{"formula": "Mo(CH3NCH2)(N(CH3)2) adsorbed on Si-terminated Mo3Si(110) precovered with 14.8 Si per nm²", "case": "simulation cell of 1.35 nm² in the surface plane", "xc": "r2SCAN+rVV10//rev-vdW-DF2", "remark": "the same calculation in rev-vdW-DF2 missed its lab check on clean surfaces; the surface itself rearranges; the layer has a lower arrangement that the search missed", "E_f (vs. Mo(s), CH4(g), NH3(g), H2(g)) [eV]": 3.32, "adsorption energy difference from the bare surface (positive if weaker) [eV]": 0.24}
{"formula": "3R-molybdenum disulfide", "case": "I incorporated on the S sublattice, Wyckoff 3a site with 3 Mo neighbours, mean distance 2.40 Å, chemical potentials set to the elemental phases", "xc": "r2SCAN+rVV10 with HSE06 band edges", "remark": "not converged with the cell's size; not checked against measurements", "E_form (E_F at midgap) [eV]": 2.28, "stable charge state q at midgap E_F [e]": 1}
{"formula": "RhCl(PF3)2* → Rh(PF3)2* + Cl* on Rh(111) precovered with 23.5 B/nm²", "case": "simulation cell of 1.57 nm² in the surface plane", "xc": "harmonic transition-state theory on r2SCAN+rVV10//rev-vdW-DF2", "remark": "the same calculation in rev-vdW-DF2 missed its lab check on clean surfaces' barriers; the layer has a lower arrangement that the search missed; the surface itself rearranges; the search may have missed a lower arrangement of the layer; no saddle, and the path may rise further; the slab's lower magnetic state isn't used; may be too fast, as any rise to the separated fragments isn't counted", "log10 of the reaction probability per gas-surface collision at 300 °C": 0.0}
{"formula": "antimony-doped diamond (Fd-3m, 3.12% of C sites substituted, 5.5×10²¹ cm⁻³)", "case": "periodic neutral impurities, r2SCAN lattice of the undoped host, spin-orbit coupling neglected", "xc": "LAK on r2SCAN geometries", "remark": "the same calculation in HSE06 missed its lab check; the Fermi level is uncertain", "Fermi level with the valence band maximum set to zero [eV]": 4.676}
{"formula": "InGaZnO4 (R3m) with Ge on 11.1% of the Zn sites (1.4×10²¹ cm⁻³)", "case": "crystal with Ga and Zn in separate layers, periodic array of neutral dopants, at the undoped r2SCAN lattice, site symmetry m, no spin-orbit coupling", "xc": "LAK on r2SCAN geometries", "remark": "the same calculation in HSE06 missed its lab check", "calculated Δ(E_C − E_V) on doping for the host-like band edges [eV]": -0.004}
{"formula": "interstitial H in amorphous In2O3 (in cells of 150 atoms)", "case": "150-atom sample no. 6", "xc": "HISS", "remark": "a learned potential made the glass; the activation energy is too high, to judge by measurements on In-Ga-Zn oxides", "migration energy for long-range transport measured from the global-minimum site, charge state +1 [eV]": 1.52}
{"formula": "reaction Cu(hfac)(cod)* → Cu(CF3C(O)CC(CF3)O)(cod)* + H* on Al-terminated θ-CuAl2(001) precovered with 3.8 C2H5 per nm²", "case": "1.83 nm² cell, cod: 1,5-cyclooctadiene, hfac: hexafluoroacetylacetonate", "xc": "RPBE//rev-vdW-DF2", "remark": "the surface itself rearranges; the layer rearranges into a higher form than its reference, and a lower one may exist", "transition-state energy relative to the gas-phase reactant [eV]": 3.86}
{"formula": "rhombohedral ZnInGaO4 (indium gallium zinc oxide)", "sg": "R3m, no. 160", "case": "Si incorporated on the O sublattice, ordered cell, (1 Zn, 3 In) environment of the O site, charge +4, Si off-site relaxation like a vacancy–interstitial pair, without free-carrier scattering, defect density 1e20 cm⁻³", "xc": "PBEsol (partly with r2SCAN force constants) + T-matrix and Boltzmann transport", "remark": "the same calculation in r2SCAN missed its lab check on dopants that give free carriers; the real, disordered material conducts heat much less well; rough, as an atom is too loosely held to be harmonic", "mode-averaged phonon scattering rate at 0.5 THz due solely to defect-induced mass disorder [ns⁻¹]": 0.00019, "mode-averaged phonon scattering rate at 1 THz due solely to defect-induced mass disorder [ns⁻¹]": 0.0029, "mode-averaged phonon scattering rate at 1.5 THz due solely to defect-induced mass disorder [ns⁻¹]": 0.013, "mode-averaged phonon scattering rate at 2 THz due solely to defect-induced mass disorder [ns⁻¹]": 0.036, "mode-averaged phonon scattering rate at 3 THz due solely to defect-induced mass disorder [ns⁻¹]": 0.19, "mode-averaged phonon scattering rate at 4 THz due solely to defect-induced mass disorder [ns⁻¹]": 0.49}
{"formula": "P6₃mc phase of AlN with 1.39% of its nitrogen atoms replaced by selenium (6.7×10²⁰ cm⁻³)", "case": "neutral-dopant supercell, cell held at the pristine r2SCAN lattice, mirror-only site symmetry, spin-orbit coupling omitted", "xc": "TASK on r2SCAN geometries", "remark": "not checked against measurements; other states lie between the host-like edges", "calculated Δ(E_C − E_V) on doping for the host-like band edges [eV]": -0.017}
{"formula": "MoC", "sg": "P-6m2", "case": "Ga on Mo's site", "xc": "r2SCAN meta-GGA", "remark": "not checked against measurements", "solution energy of Ga relative to bulk Ga and bulk Mo [eV]": 4.26}
{"formula": "atomic H adsorbed on Al-terminated RuAl(100) precovered with 2.5 acac per nm²", "case": "1.61 nm² cell, acac: acetylacetonate", "xc": "r2SCAN+rVV10//rev-vdW-DF2", "remark": "the same calculation in rev-vdW-DF2 missed its lab check on clean surfaces; the clean surface's cell may differ in width", "adsorption energy difference from the bare surface (positive if weaker) [eV]": -0.12}
{"formula": "wurtzite AlN", "sg": "P63mc", "case": "B on Al's site next to B on Al's site, charge +1, C1 symmetry, local vibrational mode: the highest of 2", "xc": "r2SCAN meta-GGA", "Δω_harm (¹¹B → ¹⁰B, both defect B atoms) [cm^-1]": 28.9}
{"formula": "bare α-Al2O3(1-102)", "case": "ordered monolayer of the alcohol C8H18O (R-OH → RO* + H*, R = octyl, H* on a surface anion), 2.74 molecules per nm², 2 per cell", "xc": "r2SCAN+rVV10 on rev-vdW-DF2 geometries", "remark": "this kind of calculation missed its lab check; such changes were mostly too negative", "work function change upon coating (vacuum level shift, no band bending) [eV]": -0.49}
{"formula": "amorphous Si3N4 with 4.3 NH2/nm² and 4.3 NH/nm²", "case": "band of the antisymmetric N-C stretch of CH3 bonded to N (mixed with the rock of CH3 bonded to N; the higher in wavenumber of 2 such; 3 modes per cell) at the reacting site after the step N-H* + Hf(NMe2)4 → N-Hf(NMe2)3* + HNMe2, lateral cell size 1.2 nm²", "xc": "GGA-PBEsol", "remark": "not checked against measurements; one small patch, and a learned potential made the glass; the product may have lower forms; rough, from few k-points", "infrared intensity per cell, sum of the two in-plane polarizations [km/mol]": 160}
{"formula": "WS2", "sg": "P63/mmc", "case": "2H polytype, in shear on (0001) along [1-100], other stresses relaxed", "xc": "r2SCAN+rVV10", "remark": "this method missed its lab check", "τ_ideal (true shear stress, first peak) [GPa]": 0.60, "ratio of ideal shear strength to shear modulus": 0.036}
{"formula": "Si–O scission in SiO2 by F⁻(aq) with NH4⁺(aq) (cluster model: Si(OSiH3)2(OH)-OH)", "case": "3 additional explicit water molecules, 1 M preassociated etchant, associative pathway", "xc": "PBE0-D3(BJ)/SMD//B3LYP-D4", "remark": "this method missed its lab check", "Gibbs free energy of activation ΔG‡ at 25 °C for the greatest climb from the reactants or any previously reached minimum [kJ/mol]": 63.3, "log10 of the Eyring rate constant per bond (s⁻¹) at 25 °C and 1 M preassociated etchant": 1.7}